CrCsS₂ (No. 71), no spin; DFT-r2SCAN; average DOS within approximately ±0.4 eV of the Fermi level: 0.843 states/eV per atom; energy difference ΔE relative to the ferromagnetically initialised solution: 449.3 meV per Cr atom
Cr₆Fe₇ (No. 166); rMS-RPBEl (remark: doubtful); average DOS within approximately ±0.4 eV of the Fermi level: 1.003 states/eV per atom; spin polarisation of the electronic states near the Fermi level: -8.39 %; largest local magnetic moment (spin contribution): 2.444 μ_B
SbInF₆ (No. 148); RPA@r2SCAN; ΔHf: -2.43 eV atom⁻¹
Cu₂SrO₃ (No. 59), +1.6% biaxial strain in the (010) plane, other dimensions held; DFT-PBEsol; average DOS within approximately ±0.4 eV of the Fermi level: 0.308 states/eV per atom; ΔE vs. the undeformed cell: 3.956 meV atom⁻¹; average of the two in-plane principal stresses (tension taken as positive): 3.238 GPa
C₁₈H₁₀F₂N₂S₄ (No. 2); HSE06+D3(BJ) (remark: doubtful: the k-mesh, or the interpolation on it, may be too coarse); calculated band-gap energy: 0.00 eV
Ga₂CoTi (No. 63); DFT-PBEsol; Debye temperature from elastic wave velocities: 405.8 K
SnHf₂SSe₅ (No. 156), +2% biaxial strain in the (0001) plane, other dimensions held; r2SCAN+D3(BJ); direction-averaged hole mass mh (harmonic mean): 0.779 m_0; ΔE vs. the undeformed cell: 9.036 meV atom⁻¹; average of the two in-plane principal stresses (tension taken as positive): 2.846 GPa
Co₇Pt₃ (No. 38); EAM (force field); lowest zone-centre optic mode frequency (negative when imaginary): 81.96 cm⁻¹